{"formula": "CaIn2Ge2", "sg": "P-3m1", "case": "(11-20)-oriented surface, 8.9 Å thick", "xc": "optB88-vdW", "remark": "doubtful", "WF [eV]": 3.92}
{"formula": "Mg4Ag2Cu", "sg": "R-3m", "case": "Ca_Mg defect (11-fold site), on 1 of 16 sublattice sites", "xc": "MS1", "remark": "doubtful: it includes the strain energy of another functional's geometry", "ΔE_sub [eV]": 0.24}
{"formula": "ordered ZnS0.25Te0.75", "sg": "R3m", "case": "V_Zn (q = 0) defect (site 4 of 4), 32-atom host supercell, chemical potentials taken from the elemental phases", "xc": "DFT-PBEsol", "remark": "doubtful", "ΔEf [eV]": 2.12}
{"formula": "CaAl2O4", "sg": "P21/m", "case": "Sr substituting for Ca, 1 in 4", "xc": "HSE12s", "computed maximum gap around the Fermi energy [eV]": 7.132, "computed E_gap (HOMO-LUMO) [eV]": 7.132}
{"formula": "ordered In0.5Al0.5Se", "sg": "Cc", "xc": "DFT-HSE06", "computed maximum gap around the Fermi energy [eV]": 1.153, "computed E_gap (HOMO-LUMO) [eV]": 1.153}
{"formula": "V2Ru", "sg": "P-3m1", "xc": "PBEsol+DMFT", "max. long-lived d moment (PM state) [Bohr magnetons]": 0.160, "largest equal-time local magnetic moment of any d shell [Bohr magnetons]": 1.864, "mass enhancement factor": 1.258}
{"formula": "beta-GaS", "case": "In_S defect, on 1 of 16 sublattice sites", "xc": "r²SCAN+D3(BJ)", "a [Å]": 3.553, "c-axis length [Å]": 16.62, "average distance from the impurity site to the 3 nearest atoms [Å]": 3.168, "relative change in volume per atom [%]": 5.938}
{"formula": "LaYS2", "sg": "R-3m", "xc": "DFT-PBEsol", "density of states within about 0.4 eV of the Fermi energy [states/eV per atom]": 0.476}
{"formula": "NiSnSb", "sg": "R-3m", "xc": "rMS-RPBEl", "average volume per atom [Å³/atom]": 20.7}
{"formula": "MnZnTi2O6", "sg": "R3", "case": "Zn_Ti (q = 0) defect (site 2 of 2), 40-atom host supercell, chemical potentials taken from the elemental phases", "xc": "DFT-PBEsol", "ΔEf [eV]": 4.62}
{"formula": "TmS", "sg": "Fm-3m", "case": "(001)-oriented surface, 5.5 Å thick", "xc": "DFT-r2SCAN", "surface energy per unit area [J/m^2]": 0.83}
{"formula": "LaZrNi4Ga2", "sg": "P-6m2", "case": "Fe substituting for Ni (10-fold site), 25% Fe", "xc": "DFT-HSE06", "density of states within about 0.4 eV of the Fermi energy [states/eV per atom]": 0.418, "spin polarization P close to the Fermi level [%]": 12.38, "total spin moment per cell [Bohr magnetons]": 3.773, "max. atomic spin moment ms [Bohr magnetons]": 3.307}
{"formula": "Al8C3N4", "sg": "R-3m", "xc": "r²SCAN+rVV10", "density of states within about 0.4 eV of the Fermi energy [states/eV per atom]": 0.087}
{"formula": "Ba2PN3", "sg": "Cmcm", "case": "(110) surface, 5.5 Å film", "xc": "DFT-r2SCAN", "ionisation energy [eV]": 2.46}
{"formula": "Ti3Ru", "sg": "Fm-3m", "xc": "r²SCAN-L", "remark": "doubtful: it includes the strain energy of another functional's geometry", "ΔHf [eV per atom]": -0.35}
{"formula": "HfTi5N4O6", "sg": "Cm", "case": "Zr_Ti defect (site 2 of 5), on 1 of 15 sublattice sites", "xc": "DFT-HSE06", "a [Å]": 9.972, "length of lattice vector b [Å]": 3.865, "c-axis length [Å]": 9.896, "average distance from the impurity site to the 6 nearest atoms [Å]": 2.113, "relative change in volume per atom [%]": 1.278}